{"formula": "Sc3CoGa3", "sg": "C2/m", "xc": "r2SCAN", "Fermi-level DOS projected onto Sc 3d orbitals (per eV per Sc atom)": 0.64, "Fermi-level DOS projected onto Co 3d orbitals (per eV per Co atom)": 0.72, "Fermi-level DOS projected onto Ga 4s orbitals (per eV per Ga atom)": 0.011, "Fermi-level DOS projected onto Ga 4p orbitals (per eV per Ga atom)": 0.22}
{"formula": "C5H5ClN2", "sg": "P21/c", "xc": "r²SCAN+rVV10", "effective hole mass along a direction 3° from the a axis [m_e]": 1.8, "b-axis hole effective mass [m_e]": 11, "hole effective mass mh* at 3° from the (001) normal [m_e]": 49}
{"formula": "Sr3Ta4O12", "sg": "Im-3", "xc": "r2SCAN", "imaginary dielectric function ε2 (interband only) at 3 eV": 0.14, "imaginary dielectric function ε2 (interband only) at 5 eV": 1.8}
{"formula": "Sr2NiCuGe4", "sg": "Amm2", "xc": "r2SCAN", "bulk resistivity times mean free path along the axis where the product is largest [×10⁻¹⁶ Ω m²]": 29.9}
{"formula": "HfPtCu", "sg": "I4mm", "xc": "r2SCAN", "average net Bader charge per Hf atom [e]": 1.80, "average net Bader charge per Pt atom [e]": -1.47, "average net Bader charge per Cu atom [e]": -0.33}
{"formula": "Sr2PtZn2", "sg": "C2/m", "xc": "r2SCAN", "5d orbital population per Pt atom (occupied states)": 9.5, "EF-referenced center of mass of the occupied Pt 5d partial DOS [eV]": -3.12, "3d orbital population per Zn atom (occupied states)": 10, "EF-referenced center of mass of the occupied Zn 3d partial DOS [eV]": -7.38}
{"formula": "RbMoBr3Cl3", "sg": "Cm", "xc": "r²SCAN+U+rVV10", "hull distance [meV/atom]": 127, "volumetric mass density [g/cm3]": 3.46}
{"formula": "AgZnPO4", "sg": "P21", "xc": "HSE06", "theoretical Eg [eV]": 3.89}
{"formula": "MgTiPt2Sb2", "sg": "I-42d", "xc": "r2SCAN", "hull distance [meV/atom]": 0.0, "atomization energy per atom [eV atom⁻¹]": 4.71, "volumetric mass density [g/cm3]": 9.64, "formation energy with SOC [eV atom⁻¹]": -0.891}
{"formula": "PdP4", "sg": "P21/c", "xc": "r2SCAN", "average net Bader charge per Pd atom [e]": 0.05, "average net Bader charge per P atom [e]": -0.01}
{"formula": "Pb2Sb2O7", "sg": "Fd-3m", "xc": "r2SCAN", "modulus of hydrostatic compression [GPa]": 156}
{"formula": "ordered CsBeAs0.5P0.5", "sg": "Cm", "xc": "r²SCAN+rVV10", "average Bader volume of Cs [Å³]": 36.9, "average Bader volume of Be [Å³]": 2.9, "average Bader volume of As [Å³]": 43.7, "average Bader volume of P [Å³]": 42.0}
{"formula": "Zn2CoTa2O8", "sg": "C2/c", "xc": "r²SCAN+U", "bandgap pressure coefficient αP [meV/GPa]": -18.3, "theoretical volumetric deformation potential of the energy gap [eV]": 2.75, "theoretical change in the smallest direct energy gap per unit volumetric strain [eV]": 2.40, "d ln μ/d ln V of the magnetic moment μ": -0.02, "modulus of hydrostatic compression [GPa]": 150}
{"formula": "CuAg7", "sg": "R-3m", "xc": "r2SCAN", "absorption cross section per unit volume of a small sphere in water from 400 to 700 nm [μm²/μm³]": 50, "absorption cross section per unit volume of a small sphere in water from 700 to 1350 nm [μm²/μm³]": 0.41}
{"formula": "FeCo4Pt3", "sg": "Immm", "xc": "r2SCAN", "average net Bader charge per Fe atom [e]": 0.86, "average net Bader charge per Co atom [e]": 0.35, "average net Bader charge per Pt atom [e]": -0.76}
{"formula": "CrSi4P4", "sg": "P1", "xc": "r2SCAN", "formation energy [eV atom⁻¹]": -0.21}